First-principles data

Ti3GaC [Cmcm], (011) surface
functional: DFT-r2SCAN
surface energy: 2.16 J/m2